DFT results

Q: What does SevenNet-0 (machine-learned potential) give for NaLaHfSnO6 [I-4] (remark: doubtful: the cell and its end members may not have kept one structure)?
A: The excess enthalpy over a mechanical mixture of I-42m NaLaHf₂O₆ and I-42m NaLaSn₂O₆ is -13.05 meV per atom.